## hexagonal SiC (4H, P6₃mc) with 3.0×10²¹ Bi atoms/cm³ occupying 6.25% of the C positions, ordered array of neutral impurities on hexagonal (h) sites, 4 nearest-neighbor Si, pure host's r2SCAN lattice, local symmetry 3m, spin-orbit coupling neglected
TASK on r2SCAN geometries results
remark: not checked against measurements; another form is close in energy, and other methods may prefer it; the valence band edge is ill-defined
calculated mean energy of the lowest minority-spin impurity band in the gap (above the valence band edge): 0.41 eV
calculated bottom of the lowest minority-spin impurity band in the gap (above the valence band edge): 0.01 eV
calculated top of the lowest minority-spin impurity band in the gap (above the valence band edge): 0.93 eV
occupancy of the lowest minority-spin impurity band in the band gap: 100 %
share on Bi of the lowest minority-spin impurity band in the gap: 31 %
projected weight on the bismuth dopant's neighbours of the lowest minority-spin impurity band in the band gap: 18 %

## In-Ga-O in the amorphous phase (In:Ga at. ratio 1:1), Ga atom (bonded to 4 O; 3.72 Å from the defect) at an O vacancy (charge +2; the missing O was bonded to 2 In and 1 Ga; nearest metals In at 2.2 Å, In at 2.4 Å, Ga at 2.8 Å, Ga at 3.1 Å and Ga at 3.4 Å)
HSE06 on r2SCAN geometries results
remark: such values missed their lab check; a learned potential made the glass; includes a lasting rearrangement of the glass
⁷¹Ga QCC (C_Q): 19.5 MHz

## m-ZrO₂, H-La pair (Hᵢ–La_Zr), C1-symmetric defect with net charge 0
RPBE at r2SCAN's lattice results
remark: the structure may be metastable in r2SCAN
H-O bond distance at the defect site: 0.993 Å
H···O distance from the defect H atom to the nearest acceptor it points toward: 1.745 Å

## AlCl3 adsorbed on W(110), with half a layer of O in threefold hollows (2×1), coverage 0.88 per nm², intact
r2SCAN+rVV10 results
remark: at best metastable, as a reacted form is lower in r2SCAN+rVV10
substrate deformation energy E_def,sub: 0.33 eV
E_def(adsorbate): 0.90 eV
interaction energy of the deformed adsorbate and surface: -3.18 eV
ΔE_c,nl on adsorption (nonlocal dispersion term): -0.48 eV
change in zero-point vibrational energy on adsorption: 0.03 eV
highest harmonic wavenumber of the adsorbate: 707 cm⁻¹

## amorphous Ga₂O₃, O atom (bonded to 3 Ga; to 4 Ga without the defect; 3.52 Å from the defect) at interstitial H (charge -1; as a hydroxyl; nearest metals Ga at 2.0 Å, Ga at 2.5 Å, Ga at 2.5 Å, Ga at 3.1 Å and Ga at 3.7 Å)
r²SCAN results
remark: not checked against measurements; a learned potential made the glass; metals trap two of the electrons, and in HSE06 such forms are almost never as stable as charge +1; without the cell's charged background, about 0.2 eV higher per unit of positive charge; with the core hole its sign may differ
initial-state O 1s core-level shift (CLS) from the mean O binding energy in the defect-free film: -0.55 eV
O 1s binding energy shift without final-state effects, relative to the same atom in the absence of the defect: -0.13 eV

## amorphous mixed oxide of indium, gallium and zinc in the atomic proportions 4:2:3, Ga atom (bonded to 3 O and 1 H; to 4 O without the defect; 1.42 Å from the defect) at an O vacancy holding one H (charge -1; as H on metal; the missing O was bonded to 1 In, 1 Ga and 1 Zn; nearest metals Ga at 1.4 Å, In at 1.8 Å, Zn at 2.2 Å, In at 3.2 Å and Zn at 3.3 Å)
r²SCAN results
remark: such values missed their lab check; a learned potential made the glass; it may ionize in a larger cell; metals trap two of the electrons, and in HSE06 such forms are almost never as stable as charge +1
⁷¹Ga QCC (C_Q): -13.2 MHz
electric field gradient asymmetry parameter: 0.27

## H-covered Si(001)-2×1, calculated in a cell of four dimers, reaction H* + H* → H2(g) (recombinative desorption) at the two atoms of one dimer (Si-H and Si-H), 1.18 nm² surface cell
r2SCAN+rVV10 results
ZPE correction to the barrier: -0.10 eV
change in the reaction energy on including ZPE, with the products fully separated: -0.16 eV

## a free-standing (011) film of 8 cation layers cut from polar orthorhombic (Pca21) HfO2, polar axis c, at +3% biaxial strain, with 1 × (OH⁻ added on the positive face and H⁺ added on the negative face) per 39 Å² cell
one-shot HSE06 on r2SCAN+rVV10 orbitals and geometries results
remark: not checked against measurements; sensitive to the arrangement of H; the k-mesh can miss a band edge
E_ea relative to the bulk conduction-band edge (positively polarised face): 2.16 eV
electron affinity from the bulk CBM at the negative polar surface: 0.35 eV

## an adlayer of Cp on Si-terminated Mo5Si3(110), 1.01 nm² cell
RPBE//rev-vdW-DF2 results
remark: not checked against measurements; at best metastable in rev-vdW-DF2
mean reaction energy per adsorbate for forming the adlayer from CH₄(g) and H₂(g), at 6.0 nm⁻²: 7.97 eV

## the aqueous cleavage of the Si-N bond of SiH-NH at a corner of the cage Si4(NH)6, whose other corners bear H (a cluster model of silicon nitride) by HF, 3 further explicit waters, etchant at 1 mol/L, associative path
ωB97M-V/C-PCM//B3LYP-D4 results
remark: this method missed its lab check; in ωB97M-V/SMD it lies below a neighboring minimum, so is no barrier from that side
ΔG of TS2 vs. separated reactants (Si–N cleavage, 25 °C): -44.9 kJ/mol

## dehydrated a-SiO₂ (1.4 free OH nm⁻², strained and exposed Si), reaction SiH4 → SiH3* + H*, 1.45 nm² supercell, gas pressure 10 Pa
transition-state theory on HSE06-D3(BJ)//r2SCAN+rVV10 results
remark: r2SCAN+rVV10 missed its lab check on sticking probabilities; one patch of a glass that a learned potential made; the product can fall back, so it assumes a further step that takes 1 s; the slab has a lower form; with estimated vibrations
log10 of the net rate per site in s⁻¹ at 150 °C, ignoring competing reactions: 0.5
log10 of the net rate per site in s⁻¹ at 250 °C, ignoring competing reactions: 0.6
log10 of the net rate per site in s⁻¹ at 350 °C, ignoring competing reactions: -0.5
log10 of the net rate per site in s⁻¹ at 450 °C, ignoring competing reactions: -2.0

## tetragonal Cu2 La2 Mg1 (space group #127), DFT-r2SCAN optimised crystal structure
r2SCAN with spin–orbit coupling results
G/A (ballistic) across (001): 0.465 ×10¹⁵ S/m²
G/A (ballistic) across (100): 0.436 ×10¹⁵ S/m²
G/A (ballistic) across (110): 0.422 ×10¹⁵ S/m²
G/A (ballistic) across (101): 0.469 ×10¹⁵ S/m²
G/A (ballistic) across (111): 0.465 ×10¹⁵ S/m²

## In-Zn-O in the amorphous phase (In:Zn at. ratio 1:3), In atom (bonded to 5 O; to 6 O without the defect; 2.40 Å from the defect) at an O vacancy (charge 0; the missing O was bonded to 2 In and 2 Zn; nearest metals Zn at 1.5 Å, In at 1.9 Å, In at 2.4 Å, Zn at 2.6 Å and Zn at 3.0 Å)
HSE06 on r2SCAN geometries results
remark: such values missed their lab check, which had only other elements; a learned potential made the glass; it may ionize in a larger cell; includes a lasting rearrangement of the glass
C_Q(¹¹⁵In): -151 MHz

## clean GaAs(001)-β2(2×4), strained by +3.0% in its plane, reaction 2 As (top layer) → As2(g) + a dimer vacancy (desorption of a group V dimer) at the two atoms of one dimer (bare As and bare As), at a top dimer, A_cell = 2.71 nm²
rev-vdW-DF2//r2SCAN+rVV10 results
remark: not checked against measurements; for the first to leave a perfect terrace
reaction energy to the separated products: 3.02 eV

## polar orthorhombic (Pca21) HfO2 with Al on 12.5% of the cation sites and compensating vacancies on 3.12% of the O sites, stress-free, one quasi-random Hf28Al4O62 cell, uniform polarization reversal with oxygen crossing the cation planes, through Pbcm
r2SCAN+rVV10 results
remark: a more distorted form of the stress-free polar phase is lower
mean anion travel with respect to the cation sublattice: 0.865 Å
average effective charge carried by an anion during switching: -2.03 e

## O adatom on Mo(110) precovered with 1.1 C₆H₆ per nm², surface cell area 1.75 nm²
rev-vdW-DF2 results
remark: this method missed its lab check on clean surfaces; the clean surface's cell may differ in width
change in adsorption energy relative to the clean surface (positive = weaker binding): -0.04 eV

## B(OH)₂–OB(OH)₂ + H2O (aqueous B–O cleavage assisted by H₃PO₄, B₂O₃ cluster model), plus 3 explicit H2O, etchant conc. 1 M, proceeding associatively
PBE0-D3(BJ)/SMD//B3LYP-D4 results
remark: this method missed its lab check; the change with temperature is unreliable
base-10 logarithm of the per-bond Eyring rate in s⁻¹ at 80 °C and an etchant concentration of 1 mol L⁻¹: 4.8
base-10 logarithm of the per-bond Eyring rate in s⁻¹ at 160 °C and an etchant concentration of 1 mol L⁻¹: 4.5

## third intermediate in the aqueous cleavage of the Si-N bond of Si(NH2)2(OH)-NHSiH3 (a cluster model of silicon nitride) by NH2OH (by its O), 3 further explicit waters, etchant at 1 mol/L, associative path; at this point: adduct
B3LYP-D4/C-PCM results
internuclear distance of the scissile Si–N bond to the leaving group: 2.032 Å

## the gas-phase ion-pair formation e⁻ + MoO2Cl2(NHMe2) → MoO2Cl2⁻ + HNMe2⁺ + e⁻
B2GP-PLYP-D3(BJ)//ωB97X-D3(BJ) results
remark: not checked against measurements
minimum energy thermochemically required for the reaction at 0 K: 6.81 eV

## gaseous AlO(OH)⁻, doublet, anion of: hydroxooxoaluminium
ωB97X-D3(BJ) results
zero point energy (ZPE): 0.422 eV

## gas-phase reaction SiH3(NMe2) + H2O → SiH3(OH) + HNMe2
r2SCAN-D4//PBE0-D3(BJ) results
remark: not checked against measurements; the barrier from the reactants' complex may be much higher
one-step barrier height in enthalpy at 298 K with respect to the free reactants: 49.4 kJ/mol

## *CH₂CHCH → *CHCHCH + *H over Rh(211)
RPBE//rev-vdW-DF2 results
remark: not checked against measurements
reaction energy relative to isolated adsorbed species, without coadsorbate interactions: -0.09 eV

## Zr(NMe2)4 adsorbed on bare NiSi(010), in the setting Pnma, whose b is the shortest axis, coverage 0.44 × 10¹⁴ cm⁻², molecular state
vdW-DF2 results
remark: partly dissociated, with a bond stretched by over 18%; the thin slab distorts; the surface is metastable, as it has a lower form
shortest N(adsorbate)-Si(surface) bond length: 1.91 Å

## gaseous HfCl(NMe2), name: chloro(dimethylamido)hafnium
ωB97M-V without VV10//ωB97X-D3(BJ) results
remark: not checked against measurements; the spin-orbit correction may lower a closed shell slightly too much
rotationally averaged electronic polarisability in the static limit: 17.5 Å³